crystal	symmetry	case	theory	remark	cleavage energy [J/m2]
alpha-germanium monoselenide	-	atomically thin sheet, 2 layers	rev-vdW-DF2	doubtful	0.48
In3GaTe4	Pm	atomically thin sheet, 1 layer	r²SCAN+D3(BJ)	-	0.24
WSeTe	P63mc	sheet, 2 layers	PET-OMAD-S+D3(BJ) (machine-learned potential)	-	1.06
rhombohedral bismuth(III) selenide	-	atomically thin sheet, 2 layers	PBE+D3(BJ)	-	0.41
ZrSSe	P3m1	atomically thin sheet, 5 layers	r²SCAN+D3(BJ)	-	0.36
arsenolamprite (arsenic)	-	atomically thin sheet, 3 layers	r²SCAN+D3(BJ)	-	0.49
Bi2Sb2Se3Te3	Pm	sheet, 1 layer	PBE+D3(BJ)	-	0.44
α-germanium monosulfide	-	atomically thin sheet, 2 layers	DFT-LDA	doubtful	0.57
tantalum nickel sulfide	Cmcm	atomically thin sheet, 2 layers	PBE+D3(BJ)	-	0.49
ScGe2SbS5	P3m1	sheet, 2 layers	rVV10	-	0.50
graphite (carbon)	P6_3/mmc	atomically thin sheet, 3 layers	DFT-LDA	doubtful: the reference from which the result counts may be unsound	0.13
NbMoSe4	Pmmn	atomically thin sheet, 2 layers	PBE+D3(BJ)	-	0.62
WMoS4	Pmma	atomically thin sheet, 1 layer	PET-OMat-S+D3(BJ) (machine-learned potential)	-	0.50
VSe2	P-3m1	sheet, 2 layers	PBE+D3(BJ)	not the ground state	0.62
Ge2Bi3SbTe8	Pm	atomically thin sheet, 1 layer	rev-vdW-DF2	doubtful	0.33
Sb2SeTe2	R3m	sheet, 1 layer	DFT-LDA	-	0.35